First-principles data

atomic O adsorbed on fluorinated monoclinic HfO2(-111), with 18.3 F per nm², coverage of 0.76 × 10¹⁴ cm⁻² / r2SCAN+rVV10 (remark: not checked against measurements; the surface is metastable, as it has a lower form; a bond of the surface opens) / E_ads (negative for stable adsorption): -1.65 eV / adsorption energy with respect to 1/2 O2(g): 1.18 eV
amorphous multicomponent oxide with In, Ga and Zn cations in a mole ratio of 1:1:2, O atom (bonded to 1 In and 3 Zn at 1.88 to 2.14 Å), non-defective cell, melt-quench realization 6 / HSE06 on r2SCAN geometries (remark: such values missed their lab check; a learned potential made the glass) / C_Q (e²qQ/h) of ¹⁷O: -1.35 MHz
native copper oxide modeled as Cu2O(100) with 5.6 bridging OH nm⁻², reaction O-H* + MoCl5 → O-MoCl4* + HCl at a full inhibitor layer of (dimethylamino)trimethylsilane (bound by SiMe3(NMe2) + H* → SiC3H9* + C2H7N; 2.8 per nm²), less one molecule per cell,, at a gas pressure of 10 Pa, in a 1.43 nm² simulation cell / transition-state theory on HSE06-D3(BJ)//r2SCAN+rVV10 (remark: not checked against measurements; its electronic state is in doubt; with estimated vibrations) / activation energy of the reaction from the adsorbed state, from the local Arrhenius slope at 400 °C: 1.01 eV / log10(k/s⁻¹) from the adsorbed state at 400 °C: 5.3 / base-10 logarithm of the reverse rate coefficient in s⁻¹ at 400 °C: 8.7 / log10 of the fraction of impinging molecules that react at 400 °C: 0.0
TiN(111), with a full layer of O in the places of the next N, and H on one O in three, surface Ti atom (bonded to 3 O, and to O and 2 Cl of the adsorbate; 1.1 Å above the adsorbate-free surface's top heavy atom) beside intact adsorbed MoOCl4, coverage 1.08 per nm² / RPBE ΔSCF on r2SCAN+rVV10 geometries (remark: its lab check passed, but had no case like this; an idealized termination; its calibration, in a metal, may not carry over; a bond of the surface opens) / Ti 2p3/2 core-level binding energy (CLBE, Fermi-level reference, aligned to one measured peak): 455.00 eV
gaseous InMe(PH3), name: methyl(phosphine)indium / ωB97M-V//ωB97X-D3(BJ) (remark: more diffuse functions might bind the anion more) / contribution of indium 5p atomic orbitals to the molecular orbital holding the excess electron in the relaxed anion: 89 % / contribution of hydrogen 1s atomic orbitals to the molecular orbital holding the excess electron in the relaxed anion: 6 % / rms radius of the added electron's orbital at the anion equilibrium geometry: 2.9 angstrom
amorphous Ta2O5 with 4.7 OH per nm², reaction O-H* + MoCl5 → O-MoCl4* + HCl, 1.27 nm² cell, gas at 10 Pa / transition-state theory on HSE06-D3(BJ)//r2SCAN+rVV10 (remark: r2SCAN+rVV10 missed its lab check on sticking probabilities; a higher saddle may lie on the way; includes a surface proton's move; one patch of a glass that a learned potential made; other bonds change too; the slab has a lower form; with estimated vibrations) / log10 of the site-normalised net rate (s⁻¹) at 150 °C, parallel reactions not considered: 4.2 / log10 of the site-normalised net rate (s⁻¹) at 250 °C, parallel reactions not considered: 4.1 / log10 of the site-normalised net rate (s⁻¹) at 350 °C, parallel reactions not considered: 4.1 / log10 of the site-normalised net rate (s⁻¹) at 450 °C, parallel reactions not considered: 4.1
MoHCp(CO) adsorbed on Mo(110) / rev-vdW-DF2 / shortest Mo_ads–Mo_surf distance: 2.61 angstrom / smallest bond length between C of the adsorbate and Mo of the surface: 2.20 angstrom / smallest bond length between O of the adsorbate and Mo of the surface: 2.15 angstrom / smallest bond length between H of the adsorbate and Mo of the surface: 1.99 angstrom / maximum Mo–C bond distance in the adsorbate: 2.38 angstrom / r_max(C–C), adsorbate-internal bonds: 1.43 angstrom
NiCp adsorbed on Al/Ni-terminated NiAl(110) precovered with 3.2 I per nm², cell cross-section 0.94 nm^2 / rev-vdW-DF2 (remark: this method missed its lab check on clean surfaces) / formation energy E_f with respect to solid nickel and gaseous CH4 and H2: 4.80 eV / ΔE_ads relative to the clean surface (positive = weaker adsorption): -0.15 eV
methylated amorphous SiO2 as a model for SiOCH, with 2.8 Si–CH3 nm⁻² and 1.4 OH nm⁻², reaction C-H* + RuO4 → C-(RuO4·H)* at a full inhibitor layer of bis(dimethylamino)dimethylsilane (bound by SiMe2(NMe2)2 + H* → SiC4H12N* + C2H7N; 0.7 per nm²), simulation cell cross-section 1.45 nm² / rev-vdW-DF2//r2SCAN+rVV10 (remark: not checked against measurements; one patch of a glass that a learned potential made; the slab may have a lower form) / apparent activation energy relative to the separated reactants: 0.89 eV / activation energy Ea referenced to the adsorbed state: 1.29 eV / ΔE‡ shift of the TS level by the inhibitor (inhibited − uninhibited, best site on each): 0.06 eV / energy of the adsorbed products relative to the separated reactants: -0.65 eV
Ti–Hg pair (neutral atoms, isolated), lowest electronic state found, relative to the separated-atom limit / scalar-relativistic r2SCAN (remark: not checked against measurements) / interatomic potential at 0.7 Å: 739.5 eV / interatomic potential at 0.8 Å: 436.5 eV / interatomic potential at 0.9 Å: 268.4 eV
β-ZrF4 (-111) facet, reaction ZrBr2* + F* + SiBr4(g) → ZrBr3* + SiFBr3(g) at a top Zr atom (originally bonded to 6 F), 1.80 nm^2 surface supercell / RPBE//r2SCAN+rVV10 (remark: not checked against measurements; a state may be metastable) / ligand uptake energy (negative = exothermic): 0.21 eV
gaseous Si(iBu)Cl2, name: dichloro(isobutyl)silicon / ωB97M-V//ωB97X-D3(BJ) / contribution of silicon 3p atomic orbitals to the molecular orbital holding the excess electron in the relaxed anion: 40 % / contribution of silicon 3s atomic orbitals to the molecular orbital holding the excess electron in the relaxed anion: 25 % / contribution of chlorine 3p atomic orbitals to the molecular orbital holding the excess electron in the relaxed anion: 17 % / contribution of carbon 2p atomic orbitals to the molecular orbital holding the excess electron in the relaxed anion: 10 % / rms radius of the added electron's orbital at the anion equilibrium geometry: 2.0 angstrom
the reaction C2H4* → CH2CH* + H* on Ir(111) precovered with 7.8 CH per nm², 1.03 nm² cell / harmonic transition-state theory on optB88-vdW//rev-vdW-DF2 (remark: the same calculation in rev-vdW-DF2 missed its lab check on clean surfaces' barriers) / log10(kf/s⁻¹) at 200 °C: 7.2 / log10(kf/s⁻¹) at 300 °C: 8.2 / log10(kf/s⁻¹) at 400 °C: 8.9 / common logarithm of the rate constant of the back reaction in s⁻¹ per site, at 300 °C and unit coverages: 8.2
alpha-HgNa, r²SCAN meta-GGA geometry, axes labelled b, a, c from longest to shortest / r2SCAN + Boltzmann transport with a constant mean free path (remark: not checked against measurements) / relative resistivity change in a transverse magnetic field (orbital effect, averaged over three axes, B times mean free path of 100 T nm): 3.2 % / relative resistivity change in a transverse magnetic field (orbital effect, averaged over three axes, B times mean free path of 1000 T nm): 69 % / orbital contribution to the longitudinal magnetoresistance at Bλ = 100 T nm, averaged over x, y and z: 1.5 % / orbital contribution to the longitudinal magnetoresistance at Bλ = 1000 T nm, averaged over x, y and z: 24 %
InGaZnO4 in P2/m, Au on Ga's site, Ga and Zn ordered in rows, charge +1, spin 1/2, about Cs symmetry, nucleus: Zn with 4 O at 1.95 to 2.00 Å, 2.0 Å from the atom with the most spin, mean of 2 alike / DD-PBE0 on HSE06 geometries (remark: the sign means little, as η is near 1) / ⁶⁷Zn quadrupolar coupling constant CQ: 9.66 MHz
gaseous TeF3⁺, singlet, cation of: tellurium trifluoride / ωB97X-D3(BJ) / harmonic frequency 1 of 6 (lowest to highest): 228 cm-1 / harmonic frequency 2 of 6 (lowest to highest): 230 cm-1 / harmonic frequency 3 of 6 (lowest to highest): 280 cm-1 / harmonic frequency 4 of 6 (lowest to highest): 764 cm-1 / harmonic frequency 5 of 6 (lowest to highest): 764 cm-1 / harmonic frequency 6 of 6 (lowest to highest): 777 cm-1
wurtzite Al0.75Sc0.25N with Mg on 12.5% of the cation sites and compensating vacancies on 4.17% of the N sites, stress-free, one quasi-random Al30Sc12Mg6N46 cell / r2SCAN+rVV10 / effective CN of Al: 3.9 / mean Al bond length: 1.894 angstrom / effective CN of Mg: 3.6 / mean Mg bond length: 2.044 angstrom / effective CN of Sc: 3.8 / mean Sc bond length: 2.078 angstrom
MoC in P-6m2, Ru migration by the vacancy mechanism, on Mo's site, paired with a vacancy of Mo / DFT-r2SCAN / Bader atomic charge of ruthenium in the transition-state configuration: 0.60 e / m_Ru at the TS: 0.0 μ_B / relaxation volume at the saddle point: -0.9 Å³ / d_min(Ru-C) at the TS: 2.13 angstrom
an isolated pair of neutral Cr and Sb atoms, lowest electronic state found, spin-unrestricted / scalar-relativistic r2SCAN / spin-squared expectation value ⟨S²⟩ at 1.3 Å: 8.77 / spin-squared expectation value ⟨S²⟩ at 1.4 Å: 8.85 / spin-squared expectation value ⟨S²⟩ at 1.5 Å: 8.86 / spin-squared expectation value ⟨S²⟩ at 1.6 Å: 4.04 / spin-squared expectation value ⟨S²⟩ at 1.8 Å: 4.26 / spin-squared expectation value ⟨S²⟩ at 2 Å: 4.64
(110) face of bare tungsten, ordered monolayer of the carboxylic acid C3H6O2 (R-COOH → RCOO* + ½ H2, R = ethyl), 4.72 molecules per square nanometre, with 1 in the computational cell / r2SCAN+rVV10 on rev-vdW-DF2 geometries (remark: this kind of calculation missed its lab check; such changes were mostly too negative) / work-function modification Δϕ due to the coating: -2.30 eV
gas-phase reaction Hf(NHiPr)(NMe2)3 → HfH(NMe2)3 + HN=CMe2 / transition-state theory on ωB97M-V//PBE0-D3(BJ) (remark: not checked against measurements; the saddle lies below the separated products) / log10 k∞ (s⁻¹) at 200 °C: -3.6 / log10 k∞ (s⁻¹) at 300 °C: -0.7 / log10 k∞ (s⁻¹) at 400 °C: 1.3
aqueous species Co(H3SiO4)(H2O)5⁺, octahedral, quartet, ligand bound by 1 O, protonated at O ×3; ligand, in any protonation state: silicate / ωB97M-V/SMD//B3LYP-D4 with no outer waters / Co–ligand Wiberg bond order (O donor): 0.25 / lowest Co–OH2 Wiberg bond index: 0.14 / largest Co–water Wiberg bond order: 0.15
α-Al2O3 in R-3c, vacancy of O, charge +1, spin 1/2, about C2 symmetry, nucleus: Al with 5 O at 1.84 to 1.95 Å, with the most spin, mean of 2 alike / r2SCAN on HSE06 geometries / quadrupole coupling constant CQ(²⁷Al): 6.71 MHz / ∫(ρ↑ − ρ↓) dV over the atom's Voronoi cell: 0.215 electrons
an isolated pair of neutral F and Co atoms, lowest electronic state found, spin-unrestricted / scalar-relativistic r2SCAN / spin-squared expectation value ⟨S²⟩ at 1.5 Å: 2.07
2H-molybdenum(IV) sulfide in #194, K_Mo, under the most favourable growth conditions for the dopant, Δμ_K = -2.29 eV and Δμ_Mo = -2.79 eV relative to the elemental phases / r2SCAN+rVV10 with HSE06 band edges (remark: not converged with the cell's size; a lower state may be missing; not checked against measurements) / defect formation energy at the valence band maximum (q = -2): 7.95 eV / ΔHf (EF = E_VBM + Eg/2): 6.47 eV
one Al atom on free-standing single-layer h-BN with a tetravacancy (one N and its three neighbours) having 6 H-terminated rim atoms, one H each / HSE06+rVV10 on r2SCAN+rVV10 geometries (remark: the same calculation in r2SCAN+rVV10 missed its lab check) / E_bind at the most favourable binding site, free-atom reference, positive when bound: 0.49 eV / saddle-point energy for passing through, measured from the free-atom limit: 0.50 eV / ΔE at the most stable site, relative to an adatom on the defect-free sheet: -0.17 eV / energy relative to an adatom on the pristine sheet at the transition state for passing through: 0.83 eV
cubic metallic rhodium in #225, oxygen interstitial at an edge dislocation with Burgers vector b = 1/2⟨110⟩, 1/2⟨110⟩(111) slip system, dislocation line along ⟨112⟩, one defect every 9.3 Å along the dislocation / r2SCAN on PBEsol geometries (remark: this method missed its lab check in other metals) / segregation energy to the dislocation, sign chosen so that positive means attraction: 1.37 eV
oxygen vacancy (V_O) in amorphous indium gallium zinc oxide with In:Ga:Zn = 4:2:3, averaged over sites / r2SCAN + transition-state theory (remark: a learned potential made the glass; not checked against measurements) / log10(rate/s⁻¹) at T = 100 °C, vacancy migration by the lowest-barrier single hop, charge +2: 5.3 / log10(rate/s⁻¹) at T = 250 °C, vacancy migration by the lowest-barrier single hop, charge +2: 7.5 / log10(rate/s⁻¹) at T = 400 °C, vacancy migration by the lowest-barrier single hop, charge +2: 8.8
an isolated pair of neutral La and W atoms, lowest electronic state found, relative to the separate atoms / scalar-relativistic CCSD(T) (remark: not checked against measurements; less sure, as one determinant describes the pair poorly) / interatomic potential at 0.9 Å: 498.2 eV / interatomic potential at 1 Å: 311.7 eV
CrB-type niobium monoboride, monocrystalline with (001) top facet, current flow in the plane of that facet and normal to [100], zero surface specularity / r2SCAN + a Boltzmann size-effect model (remark: not checked against measurements; its bulk resistivity comes from a calculation that missed its lab check) / resistivity at 295 K for a film thickness of 5 nm: 21.3 micro-ohm cm / resistivity at 295 K for a film thickness of 10 nm: 15.4 micro-ohm cm / resistivity at 295 K for a film thickness of 20 nm: 12.0 micro-ohm cm
SiCl2 adsorbed on β-Si3N4(0001) with 6.0 NH2 and 6.0 NH per nm², coverage 0.67 per nm², reacted: SiNH2Cl2 (with NH2 from the surface, on Si) / RPBE-D3//r2SCAN+rVV10 (remark: not checked against measurements; other products may be lower) / reactive adsorption energy from the gas (negative if exothermic): -1.73 eV
wurtzite Al0.67Sc0.33N with B on 16.7% of the cation sites, (0001) film at -3% biaxial strain, one quasi-random Al24Sc16B8N48 cell, uniform polarization reversal through the layered hexagonal structure / DFT-r2SCAN (remark: not checked against measurements) / ΔEsw (switching barrier): 290.9 meV per formula unit / relative energy of the reversed state (initial state = 0, dopants not redistributed): 15.3 meV per formula unit